revPBE0 predicts that Rb2CsNbO4 in I-4, no. 82 (remark: doubtful: it includes the strain energy of another functional's geometry) has a ΔE vs. I-42m order of 14.60 meV/atom.
SevenNet-l3i5 (machine-learned potential) gives Cu2CdGeSe4 in Aem2, no. 39 a ΔE vs. I-42m order of 12.60 meV/atom.
HSE predicts that Zn4S2SeTe in C2, no. 5 has a ΔE vs. I-42m order of -10.47 meV/atom.
r2SCAN0 predicts that Cu2InAlSe4 in Aem2 (remark: doubtful: it includes the strain energy of another functional's geometry) has a ΔE vs. I-42m order of 39.89 meV/atom.
GGA-PBEsol gives AgCuAl2Se4 in Pmm2, no. 25 (remark: doubtful: it relaxed to a cell whose proportions differ from the given one's by over 8%) a ΔE vs. I-42m order of -0.300 meV/atom.
r²SCAN gives Zn2CuGaSe4 in Pmm2, no. 25 a ΔE vs. I-42m order of 39.95 meV/atom.
DFT-LDA predicts that BaLi2GeS4 in P-42c (remark: doubtful: it includes the strain energy of another functional's geometry) has a ΔE vs. I-42m order of 217.5 meV/atom.
SCAN+rVV10 predicts that kesterite Ag2CdSnSe4 (remark: doubtful: it includes the strain energy of another functional's geometry) has a ΔE vs. I-42m order of -6.846 meV/atom.
SevenNet-l3i5+D3(BJ) (machine-learned potential) predicts that Hg2SeTe in I212121 has a ΔE vs. I-42m order of -0.489 meV/atom.
MS2 predicts that Ca2CdZnSe4 in Amm2 (remark: doubtful: it includes the strain energy of another functional's geometry) has a ΔE vs. I-42m order of 10.24 meV/atom.
TM gives CuGa2Te4 in Aem2, no. 39 (remark: doubtful: it includes the strain energy of another functional's geometry) a ΔE vs. I-42m order of 5.328 meV/atom.
r2SCAN-L gives AuCu2GaTe4 in Amm2, no. 38 (remark: doubtful: it includes the strain energy of another functional's geometry) a ΔE vs. I-42m order of -6.310 meV/atom.
r²SCAN predicts that Cu2CdGeS4 in C2 has a ΔE vs. I-42m order of 15.59 meV/atom.
Stillinger-Weber (force field) gives ordered Cd0.75Hg0.25Te in Pmm2, no. 25 a ΔE vs. I-42m order of 0.006 meV/atom.
optPBE-vdW predicts that MgAgZn2Se4 in P1, no. 1 (remark: doubtful: it includes the strain energy of another functional's geometry) has a ΔE vs. I-42m order of -7.350 meV/atom.
r²SCAN gives AgCuIn2S4 in Ama2, no. 40 a ΔE vs. I-42m order of 33.02 meV/atom.
DFT-LDA predicts that Cu2HgSnTe4 in Aem2, no. 39 (remark: doubtful: it includes the strain energy of another functional's geometry) has a ΔE vs. I-42m order of 8.725 meV/atom.
HSE predicts that Cu3SbSe4 in Pc, no. 7 (remark: doubtful: it includes the strain energy of another functional's geometry) has a ΔE vs. I-42m order of 117.1 meV/atom.
TM gives MgCu2GeTe4 in Amm2, no. 38 (remark: doubtful: it includes the strain energy of another functional's geometry) a ΔE vs. I-42m order of 56.66 meV/atom.
SevenNet-0 (machine-learned potential) gives BeCu2SiSe4 in Amm2, no. 38 a ΔE vs. I-42m order of 23.91 meV/atom.
PBEsol+D3(BJ) gives Li3AgI4 in Amm2, no. 38 (remark: doubtful: it includes the strain energy of another functional's geometry) a ΔE vs. I-42m order of 0.108 meV/atom.
HSE predicts that Ga4SnSb2Te in Cm, no. 8 (remark: doubtful: it includes the strain energy of another functional's geometry) has a ΔE vs. I-42m order of 32.17 meV/atom.
r²SCAN gives BeCu2ZrS4 in C2, no. 5 a ΔE vs. I-42m order of -3.089 meV/atom.
MACE-MPA-0 (machine-learned potential) gives Cu2GaAlS4 in P1, no. 1 a ΔE vs. I-42m order of 35.30 meV/atom.
SCAN0 gives Mg2AgAlS4 in I-4, no. 82 (remark: doubtful: it includes the strain energy of another functional's geometry) a ΔE vs. I-42m order of 15.66 meV/atom.
r²SCAN predicts that MgLi2SiS4 in Ama2, no. 40 (remark: doubtful: it includes the strain energy of another functional's geometry) has a ΔE vs. I-42m order of 201.8 meV/atom.
HSE gives ZnIn2SnP4 in Pmm2, no. 25 a ΔE vs. I-42m order of 29.04 meV/atom.
DFT-LDA predicts that Ag2Li2TiS4 in C2, no. 5 (remark: doubtful: it includes the strain energy of another functional's geometry) has a ΔE vs. I-42m order of -26.89 meV/atom.
DFT-LDA gives Cs4SrCaMg2Bi4 in C2 (remark: doubtful: it includes the strain energy of another functional's geometry) a ΔE vs. I-42m order of 8.154 meV/atom.
SevenNet-0 (machine-learned potential) predicts that Cu2CrSe4 in Ama2, no. 40 (remark: doubtful: it includes the strain energy of another functional's geometry) has a ΔE vs. I-42m order of 98.73 meV/atom.
BLYP+D3(BJ) gives MgGa2Te4 in C2, no. 5 (remark: doubtful: it includes the strain energy of another functional's geometry) a ΔE vs. I-42m order of -9.590 meV/atom.
HSE gives Ag3BiSe4 in Amm2, no. 38 (remark: doubtful: it includes the strain energy of another functional's geometry) a ΔE vs. I-42m order of 31.32 meV/atom.